{"compound": "clean (110) facet of RuAl", "system": "ordered monolayer of the phosphonic acid C6H2F5O3P (R-PO(OH)2 → RPO3H* + ½ H2, R = pentafluorophenyl)", "method": "r2SCAN+rVV10 on rev-vdW-DF2 geometries", "remark": "this kind of calculation missed its lab check; r2SCAN+rVV10's magnetism here may be an artefact", "most stable coverage by energy per molecule (among 2.66, 3.19 and 3.99) [molecules/nm²]": 3.99}
{"compound": "ZrO2(001) (monoclinic, clean surface)", "system": "ordered monolayer of the amine C6H7N (R-NH2 → RNH2*, R = phenyl)", "method": "r2SCAN+rVV10 on rev-vdW-DF2 geometries", "remark": "this kind of calculation missed its lab check; at one density or more, includes a rearrangement of the surface", "energetically most favourable coverage on a per-molecule basis, of 2.48 and 3.73 [molecules/nm²]": 2.48}
{"compound": "clean (110) facet of NiAl", "system": "ordered monolayer of the thiol C8H18S (R-SH → RS* + ½ H2, R = octyl)", "method": "optB88-vdW on rev-vdW-DF2 geometries", "remark": "this kind of calculation missed its lab check", "energetically most favourable coverage on a per-molecule basis, of 3.46 and 4.33 [molecules/nm²]": 3.46}
{"compound": "bare tetragonal SrTiO3(001), TiO2-ended", "system": "ordered monolayer of the carboxylic acid C11H5F17O2 (R-COOH → RCOO* + H*, R = 1H,1H,2H,2H-perfluorodecyl, H* on a surface anion)", "method": "BEEF-vdW on rev-vdW-DF2 geometries", "remark": "this kind of calculation missed its lab check", "most stable coverage by energy per molecule (among 1.65, 2.2 and 3.3) [molecules/nm²]": 3.30}